DFT (PBEsol) predicts that Ca$_{2}$Ba$_{2}$O$_{2}$SeTe (P3m1) has a lowest zone-center optical phonon frequency (negative if imaginary) of 48.29 cm-1, an average high-frequency dielectric constant of 4.559, a mean long-wavelength refractive index of 2.135 and a Δn (n$_{e}$ − n$_{o}$) of -0.030. DFT (PBEsol) gives Y2Ga2AlN5 (R-3m) a lowest zone-center optical phonon frequency (negative if imaginary) of -135.1 cm-1, an average high-frequency dielectric constant of 9.086 and a mean long-wavelength refractive index of 3.014. r²SCAN+D3(BJ) predicts that ReSeTe (Pm) has a lowest zone-center optical phonon frequency (negative if imaginary) of 98.58 cm-1. DFT (PBEsol) gives HfAg$_{2}$LiNaS$_{4}$ (P$\bar{4}$2m) (+1% equibiaxial strain in (001)) a lowest zone-center optical phonon frequency (negative if imaginary) of 44.28 cm-1, an average high-frequency dielectric constant of 4.500, a mean long-wavelength refractive index of 2.121 and a Δn (n$_{e}$ − n$_{o}$) of -0.224. MACE-MPA-0 (machine-learned potential) predicts that CuTi (Pmma) has a lowest zone-center optical phonon frequency (negative if imaginary) of 86.09 cm-1. hybrid DFT (HSE06) predicts that PdKRbBr$_{4}$ (Pmmm) has a lowest zone-center optical phonon frequency (negative if imaginary) of 43.67 cm-1. DFT (PBEsol) predicts that Al5P4Sb (I-4) has a lowest zone-center optical phonon frequency (negative if imaginary) of 111.7 cm-1, an average high-frequency dielectric constant of 9.274, a direction-averaged lattice contribution to the thermal conductivity at 300 K of 24.88 W/m-K, a κ$_{lat}$ ⊥ c at 300 K of 25.43 W/m-K, a c-axis phonon thermal conductivity κ$_{ph}$ at T = 300 K of 23.77 W/m-K and a mean phonon thermal conductivity κ$_{ph}$ at 300 K, excluding phonon-isotope scattering of 25.08 W/m-K. hybrid DFT (HSE06) gives Y6LuScO2 (Fm-3m) a lowest zone-center optical phonon frequency (negative if imaginary) of 48.24 cm-1.